Simulation summary

compound & system & functional & remark & result \\
\hline
the aqueous cleavage of the Si-Br bond of SiH3-Br by acid hydrolysis with H3O⁺ & 3 further explicit waters, etchant at 1 mol/L, associative path & ωB97M-V/SMD//B3LYP-D4 & this method missed its lab check; no saddle was found, so a constrained structure stands in for it; probably too high, as the hydronium must stay beside the bond & electronic energy change from the separated reactants to the first transition state (forming the Si-O bond) 4.5 kJ mol⁻¹ \\
aqueous-phase scission of the germanium–silicon bond in GeHF$_{2}$-SiH$_{3}$ (a molecular model for SiGe) by the HF$_{2}$⁻ ion & microsolvated by 3 extra waters, 1 mol/L etchant, associative route & ωB97M-V/SMD//B3LYP-D4 & this method missed its lab check; no saddle was found, so a constrained structure stands in for it & electronic energy of TS1 (Ge–F bond formation and H transfer) relative to the separated reactants -28.3 kJ mol⁻¹ \\
aqueous-phase scission of the germanium–silicon bond in Ge(SiH$_{3}$)F$_{2}$-SiH$_{3}$ (a molecular model for SiGe) by the OH⁻ ion & microsolvated by 3 extra waters, 1 mol/L etchant, associative route & ωB97M-V/SMD//B3LYP-D4 & this method missed its lab check; no saddle was found, so a constrained structure stands in for it & electronic energy change from the separated reactants to the first transition state (forming the Ge-O bond) -34.8 kJ mol⁻¹ \\
reaction Si(OH)$_{3}$-SiH$_{3}$ + H$_{3}$PO$_{4}$ (Si-Si cleavage, aqueous, Si cluster model) & microsolvated by 3 extra waters, 1 mol/L etchant, associative route & ωB97M-V/SMD//B3LYP-D4 & this method missed its lab check; the vibrations don't confirm a saddle & electronic energy change from the separated reactants to the first transition state (forming the Si-O bond) -18.9 kJ mol⁻¹ \\
aqueous-phase scission of the germanium–silicon bond in GeH(GeH$_{3}$)$_{2}$-SiH$_{3}$ (a molecular model for SiGe) by the HF$_{2}$⁻ ion & with 3 extra water molecules treated explicitly, 1 mol L⁻¹ etchant, direct pathway involving no adduct & ωB97M-V/SMD//B3LYP-D4 & this method missed its lab check; no saddle was found, so a constrained structure stands in for it & electronic energy of the first transition state relative to the separated reactants (Ge-F forms and Ge-Si breaks) 127.9 kJ/mol \\
the aqueous cleavage of the Ge-H bond of Ge(SiH3)F2-H (a cluster model of SiGe) by HF2⁻ & 3 further explicit waters, etchant at 1 mol/L, associative path & ωB97M-V/SMD//B3LYP-D4 & this method missed its lab check; no saddle was found, so a constrained structure stands in for it & electronic energy change from the separated reactants to the first transition state (forming the Ge-F bond) -40.8 kJ mol⁻¹ \\
the aqueous cleavage of the Si-N bond of SiF3-NHSiH3 (a cluster model of silicon nitride) by water (helped by HF) & 3 further explicit waters, etchant at 1 mol/L, associative path & ωB97M-V/SMD//B3LYP-D4 & this method missed its lab check; the vibrations don't confirm a saddle & electronic energy change from the separated reactants to the first transition state (forming the Si-O bond) -23.5 kJ mol⁻¹ \\
aqueous cleavage of the Ge-Si bond of Ge(OSiH3)2(SiH3)-SiH3 (a cluster model of SiGe under its native oxide) by F⁻ & microsolvated by 3 extra waters, 1 mol/L etchant, associative route & ωB97M-V/SMD//B3LYP-D4 & this method missed its lab check; no saddle was found, so a constrained structure stands in for it & electronic energy change from the separated reactants to the first transition state (forming the Ge-F bond) -30.7 kJ mol⁻¹ \\
splitting of the germanium model compound Ge(GeH$_{3}$)$_{3}$-GeH$_{3}$ at the Ge-Ge bond by the HF$_{2}$⁻ anion in water & with 3 extra water molecules treated explicitly, 1 mol L⁻¹ etchant, direct pathway involving no adduct & ωB97M-V/SMD//B3LYP-D4 & this method missed its lab check; no saddle was found, so a constrained structure stands in for it & electronic energy of the first transition state relative to the separated reactants (Ge-F forms and Ge-Ge breaks) 115.1 kJ/mol \\
the aqueous cleavage of the Si-N bond of SiF3-NHSi(OH)3 (a cluster model of silicon nitride) by HF2⁻ & 3 further explicit waters, etchant at 1 mol/L, associative path & ωB97M-V/SMD//B3LYP-D4 & this method missed its lab check; the vibrations don't confirm a saddle & electronic energy of TS1 (Si–F bond formation and H transfer) relative to the separated reactants -47.1 kJ mol⁻¹ \\
F⁻-mediated splitting of Ge(GeH$_{3}$)$_{2}$(OH)-SiH$_{3}$ (SiGe model cluster) at its Ge–Si bond under aqueous conditions & with 3 extra water molecules treated explicitly, 1 mol L⁻¹ etchant, direct pathway involving no adduct & ωB97M-V/SMD//B3LYP-D4 & this method missed its lab check; no saddle was found, so a constrained structure stands in for it & electronic energy of the first transition state relative to the separated reactants (Ge-F forms and Ge-Si breaks) 69.8 kJ/mol \\
Ge wet-etch step modeled by Ge-Ge cleavage of the GeH(GeH$_{3}$)F-GeH$_{3}$ cluster with F⁻(aq) & microsolvated by 3 extra waters, 1 mol/L etchant, associative route & ωB97M-V/SMD//B3LYP-D4 & this method missed its lab check; no saddle was found, so a constrained structure stands in for it & electronic energy change from the separated reactants to the first transition state (forming the Ge-F bond) -29.5 kJ mol⁻¹ \\
the aqueous oxidation of the Ga-P bond of GaCl2(H2O)-PH2 (a cluster model of GaP) by H2O2 & 3 further explicit waters, etchant at 1 mol/L, multistep oxidation & ωB97M-V/SMD//B3LYP-D4 & this method missed its lab check; probably too high, as this functional overestimates saddles with a long O-O bond; includes the metal's uptake of water; the metal may hold too few waters & electronic energy of the first transition state relative to the separated reactants (P-O forms, O-O breaks and H transfer) 54.2 kJ/mol \\
the aqueous cleavage of the Si-C bond of SiF-CH2 at a corner of the cage Si4(CH2)6, whose other corners bear H (a cluster model of SiC) by HF & 3 further explicit waters, etchant at 1 mol/L, associative path & ωB97M-V/SMD//B3LYP-D4 & this method missed its lab check; a structure keeps a stray imaginary mode & electronic energy of the first transition structure (Si–F formation accompanied by 2 H transfers) measured from the reactants at infinite separation 74.8 kJ mol⁻¹ \\
aqueous In–P oxidation reaction between H$_{2}$O$_{2}$ and the In(OH)$_{2}$(H$_{2}$O)–PH$_{2}$ molecular cluster model of InP & reactants plus 3 explicit H2O, etchant conc. 1 M, multistep oxidative route & ωB97M-V/SMD//B3LYP-D4 & this method missed its lab check; probably too high, as this functional overestimates saddles with a long O-O bond; includes the metal's uptake of water; the metal may hold too few waters & electronic energy of the first transition state relative to the separated reactants (P-O forms, O-O breaks and 2 H transfers) 60.3 kJ/mol \\
aqueous-phase In–O bond scission in the In$_{2}$O$_{3}$ cluster model In(OH)$_{2}$(H$_{2}$O)-OIn(OH)$_{2}$(H$_{2}$O) by HO$_{2}$⁻ without O–O cleavage in the anion & pathway with the entering group first bound to the metal, at 1 M etchant with 3 more explicit waters & ωB97M-V/SMD//B3LYP-D4 & this method missed its lab check; no saddle was found, so a constrained structure stands in for it; includes the metal's uptake of water; the metal may hold too few waters; forms with a further bridge, which can be much lower, were left out & electronic energy change from the separated reactants to the first transition state (forming the In-O bond) -126.9 kJ mol⁻¹ \\
aqueous Ge–Si oxidation reaction between H$_{2}$O$_{2}$ and the GeF$_{3}$–SiH$_{3}$ molecular cluster model of SiGe & reactants plus 3 explicit H2O, etchant conc. 1 M, multistep oxidative route & ωB97M-V/SMD//B3LYP-D4 & this method missed its lab check; no saddle was found, so a constrained structure stands in for it & electronic energy of the first transition state relative to the separated reactants (Si-O forms, Ge-Si breaks and 2 H transfers) -18.3 kJ/mol \\
HCl attack on a Sc(OH)F(H$_{2}$O)-OSc(OH)$_{2}$(H$_{2}$O) cluster representing Sc$_{2}$O$_{3}$ with Sc–O bond rupture in aqueous medium & 3 more waters included explicitly, 1 mol dm⁻³ etchant with its components already associated, metal first takes up the new ligand & ωB97M-V/SMD//B3LYP-D4 & this method missed its lab check; the vibrations don't confirm a saddle; includes the metal's uptake of water; the metal may hold too few waters; forms with a further bridge, which can be much lower, were left out & electronic energy change from the separated reactants to the first transition state (forming the Sc-Cl bond) -160.7 kJ mol⁻¹ \\
F⁻-induced scission of the Si-Cl bond of the halogen-etched Si model cluster Si(SiH$_{3}$)$_{3}$-Cl in water & microsolvated by 2 extra waters, 1 mol/L etchant, associative route & ωB97M-V/SMD//B3LYP-D4 & this method missed its lab check; no saddle was found, so a constrained structure stands in for it & electronic energy change from the separated reactants to the first transition state (forming the Si-F bond) -29.5 kJ mol⁻¹; electronic energy of TS2 (Si-Cl bond cleavage) relative to the separated reactants -46.9 kJ mol⁻¹ \\
the aqueous cleavage of the Si-Si bond of Si(OH)-Si at a corner of a ten-atom cage cut from silicon and capped with H, as on a (111) face (a cluster model of silicon) by water & 3 further explicit waters, in pure water, associative path & ωB97M-V/SMD//B3LYP-D4 & this method missed its lab check; the vibrations don't confirm a saddle & electronic energy of TS1 (Si–O bond formation and H transfer) relative to the separated reactants 48.1 kJ mol⁻¹; relative electronic energy of TS2 (Si–Si scission, separated reactants = 0) 53.3 kJ mol⁻¹ \\